DFT-r2SCAN gives Au3 Ba1 In9 Sr2 (Fmm2) an average distance between Sr and its 16 nearest neighbours of 3.712 Å.

DFT-r2SCAN predicts that ordered Sr0.75Ca0.25PdAg (Pmm2) has an average distance between Sr and its 16 nearest neighbours of 3.362 Å.

DFT-r2SCAN predicts that Al4 Au4 Sr1 Y3 (Pm) has an average distance between Sr and its 16 nearest neighbours of 3.420 Å and an average distance between Y and its 16 nearest neighbours of 3.359 Å.